First-principles data

r2SCAN+rVV10 gives La2BiTe in R-3m a photon-energy span of the optically clear window above the lowest-lying plasmon mode of 0.19 eV, a width of the hyperbolic energy window of 0.00 eV, a CIE 1976 a,b chroma of 4, a lightness index L* of 63, a redness (a*) of -1 and a CIELAB yellow-blue coordinate b* of -4. r2SCAN gives ScY$_2$Te$_4$ in C2/m a photon-energy span of the optically clear window above the lowest-lying plasmon mode of 0.61 eV, a width of the hyperbolic energy window of 0.00 eV, a CIE 1976 a,b chroma of 6, a lightness index L* of 61.7, a redness (a*) of -1 and a CIELAB yellow-blue coordinate b* of -6. r2SCAN predicts that Ti$_3$Sc$_5$N$_8$ in R$\bar{3}$m has a photon-energy span of the optically clear window above the lowest-lying plasmon mode of 0.00 eV, a width of the hyperbolic energy window of 0.00 eV, a CIE 1976 a,b chroma of 18, a lightness index L* of 49, a redness (a*) of -14 and a CIELAB yellow-blue coordinate b* of -10. r2SCAN gives ReMgSr$_2$O$_6$ in C2/m a photon-energy span of the optically clear window above the lowest-lying plasmon mode of 2.05 eV, a width of the hyperbolic energy window of 0.00 eV, a CIE 1976 a,b chroma of 9, a lightness index L* of 44, a redness (a*) of 0.00 and a CIELAB yellow-blue coordinate b* of -9. r2SCAN predicts that Ni$_2$LuO$_4$ in Fd$\bar{3}$m has a photon-energy span of the optically clear window above the lowest-lying plasmon mode of 0.33 eV, a width of the hyperbolic energy window of 0.00 eV, a CIE 1976 a,b chroma of 5, a lightness index L* of 46, a redness (a*) of -3 and a CIELAB yellow-blue coordinate b* of -4. r2SCAN gives cubic perovskite FeBaO$_3$ a photon-energy span of the optically clear window above the lowest-lying plasmon mode of 0.00 eV, a width of the hyperbolic energy window of 0.00 eV, a CIE 1976 a,b chroma of 11, a lightness index L* of 71, a redness (a*) of -3 and a CIELAB yellow-blue coordinate b* of -10. r2SCAN gives Li$_2$Cs$_2$As in R$\bar{3}$m a photon-energy span of the optically clear window above the lowest-lying plasmon mode of 0.04 eV, a width of the hyperbolic energy window of 0.33 eV, a CIE 1976 a,b chroma of 9, a lightness index L* of 44, a redness (a*) of 8 and a CIELAB yellow-blue coordinate b* of -5. r2SCAN+rVV10 gives NaCl-type HgTe a photon-energy span of the optically clear window above the lowest-lying plasmon mode of 0.00 eV, a width of the hyperbolic energy window of 0.00 eV, a CIE 1976 a,b chroma of 8, a lightness index L* of 82.3, a redness (a*) of -1 and a CIELAB yellow-blue coordinate b* of -8. r2SCAN gives Y$_5$Ge$_2$O$_{12}$ in C2/m a photon-energy span of the optically clear window above the lowest-lying plasmon mode of 0.00 eV, a width of the hyperbolic energy window of 0.00 eV, a CIE 1976 a,b chroma of 4, a lightness index L* of 32.7, a redness (a*) of -2 and a CIELAB yellow-blue coordinate b* of -3. r2SCAN predicts that La$_3$P$_2$Te in P$\bar{3}$m1 has a photon-energy span of the optically clear window above the lowest-lying plasmon mode of 0.62 eV, a width of the hyperbolic energy window of 0.27 eV, a CIE 1976 a,b chroma of 4, a lightness index L* of 61, a redness (a*) of -1 and a CIELAB yellow-blue coordinate b* of -3. r2SCAN gives ScBa$_2$O$_4$ in I4/mmm a photon-energy span of the optically clear window above the lowest-lying plasmon mode of 3.36 eV, a width of the hyperbolic energy window of 0.43 eV, a CIE 1976 a,b chroma of 36, a lightness index L* of 35, a redness (a*) of 35 and a CIELAB yellow-blue coordinate b* of 10. r2SCAN gives InAuLi$_2$ in F$\bar{4}$3m a photon-energy span of the optically clear window above the lowest-lying plasmon mode of 0.00 eV, a width of the hyperbolic energy window of 0.00 eV, a CIE 1976 a,b chroma of 17, a lightness index L* of 94, a redness (a*) of -5 and a CIELAB yellow-blue coordinate b* of 16. r2SCAN predicts that NdB$_6$ in Pm$\bar{3}$m has a photon-energy span of the optically clear window above the lowest-lying plasmon mode of 0.27 eV, a width of the hyperbolic energy window of 0.00 eV, a CIE 1976 a,b chroma of 30, a lightness index L* of 41, a redness (a*) of 13 and a CIELAB yellow-blue coordinate b* of -27.